Compound	Space group	Method	Remark	Magnetization M [Bohr magnetons per atom]
tetragonal K$_2$HgZnH$_4$	I$\bar{4}$2m, No. 121	r2SCAN	-	0.00
hexagonal BaNb$_2$Co$_2$As$_4$	P$\bar{6}$m2, No. 187	r2SCAN	-	0.00
Ba2Fe3O7	R3m	r2SCAN	-	0.00
orthorhombic LaInGa$_2$O$_6$	Pbca, No. 61	r2SCAN	-	0.00
ZrS3	P21/m	r2SCAN+rVV10	-	0.00
CaMg2Te3	Cmc21	r2SCAN	-	0.00
CuTe2F	P21/c	optB86b-vdW	-	0.00
trigonal Mn$_3$AlAs$_3$	P3m1, No. 156	r2SCAN+rVV10	the magnetic order is undecided	0.00